Simulation summary

With r2SCAN+rVV10 with HSE06 band edges, we obtain for Fm-3m SrSe(100) on P-3m1 BaMg2Bi2(0001) a valence band offset ΔEv (positive if lower in BaMg2Bi2) of -2.03 eV and a conduction band offset ΔEc (positive if lower in BaMg2Bi2) of 0.341 eV.
With r2SCAN+rVV10 with HSE06 band edges, we obtain for the SnF4(001)/MgF2(100) heterointerface a valence band offset ΔEv (positive if lower in MgF2) of 0.687 eV and a conduction band offset ΔEc (positive if lower in MgF2) of -3.40 eV.
Calculations on the MgBr2(0001)/Sb2Te2Se(0001) heterointerface with r2SCAN+rVV10 with HSE06 band edges yield a valence band offset ΔEv (positive if lower in Sb2Te2Se) of -3.13 eV and a conduction band offset ΔEc (positive if lower in Sb2Te2Se) of 2.12 eV.
Calculations on the GaP(110)/Si(110) heterointerface with r2SCAN+rVV10 with HSE06 band edges yield a valence band offset ΔEv (positive if lower in Si) of -0.386 eV and a conduction band offset ΔEc (positive if lower in Si) of 0.711 eV. In the lab, the interface of Si with GaP shows a valence band offset of 0.8 eV (Si's edge is the higher, no intralayer) and a conduction band offset of 0.33 eV (in size, (110) face, amorphous or crystalline Si on GaP(110), photoemission).
With r2SCAN+rVV10 with HSE06 band edges, we obtain for Fm-3m LiCl(100) on C2/c SrSiO3(100), fit 2 a valence band offset ΔEv (positive if lower in SrSiO3) of 0.414 eV and a conduction band offset ΔEc (positive if lower in SrSiO3) of 1.85 eV.
Calculations on the AlGaAs2(112) [zincblende (110)]/Sc2O3(110) heterointerface with r2SCAN+rVV10 with HSE06 band edges yield a valence band offset ΔEv (positive if lower in Sc2O3) of 3.08 eV and a conduction band offset ΔEc (positive if lower in Sc2O3) of -0.851 eV.
Calculations on the AlSb(110)/CsF(100) heterointerface with r2SCAN+rVV10 with HSE06 band edges yield a valence band offset ΔEv (positive if lower in CsF) of 1.84 eV and a conduction band offset ΔEc (positive if lower in CsF) of -3.95 eV.
Calculations on the cubic CdS(110)/Ba3MgNb2O9(01-11) heterointerface, fit 3 with r2SCAN+rVV10 with HSE06 band edges yield a valence band offset ΔEv (positive if lower in Ba3MgNb2O9) of 1.86 eV and a conduction band offset ΔEc (positive if lower in Ba3MgNb2O9) of -0.284 eV.
With r2SCAN+rVV10 with HSE06 band edges, we obtain for the AlGaAs2(100) [zincblende (110)]/SnO2(110) heterointerface, fit 3 a valence band offset ΔEv (positive if lower in SnO2) of 2.63 eV and a conduction band offset ΔEc (positive if lower in SnO2) of 1.52 eV.
Calculations on the BaSnO3(110)/Sr2Ta2O7(010) heterointerface with r2SCAN+rVV10 with HSE06 band edges yield a valence band offset ΔEv (positive if lower in Sr2Ta2O7) of 0.0260 eV and a conduction band offset ΔEc (positive if lower in Sr2Ta2O7) of -1.75 eV.
Calculations on the MgO2H2(0001)/CaAgAs(10-10) heterointerface with r2SCAN+rVV10 with HSE06 band edges yield a valence band offset ΔEv (positive if lower in CaAgAs) of -5.12 eV.
Calculations on Fd-3m Ge(110) on P-4m2 Si3Ge(112) [diamond structure (110)] with r2SCAN+rVV10 with HSE06 band edges yield a valence band offset ΔEv (positive if lower in Si3Ge) of 0.654 eV and a conduction band offset ΔEc (positive if lower in Si3Ge) of 0.500 eV.
Calculations on the SrTiO3(110)/Mg2Sn(110) heterointerface with r2SCAN+rVV10 with HSE06 band edges yield a valence band offset ΔEv (positive if lower in Mg2Sn) of -3.48 eV and a conduction band offset ΔEc (positive if lower in Mg2Sn) of -0.183 eV.
Calculations on the KZnF3(100)/cubic CuI(110) heterointerface with r2SCAN+rVV10 with HSE06 band edges yield a valence band offset ΔEv (positive if lower in CuI) of -2.89 eV and a conduction band offset ΔEc (positive if lower in CuI) of 0.933 eV.
With r2SCAN+rVV10 with HSE06 band edges, we obtain for F-43m GaP(110) on F-43m LuNiSb(110) a valence band offset ΔEv (positive if lower in LuNiSb) of -0.999 eV and a conduction band offset ΔEc (positive if lower in LuNiSb) of 0.870 eV.
Calculations on Pnma YF3(010) on I41/amd HfSiO4(101) with r2SCAN+rVV10 with HSE06 band edges yield a valence band offset ΔEv (positive if lower in HfSiO4) of -3.31 eV and a conduction band offset ΔEc (positive if lower in HfSiO4) of -0.290 eV.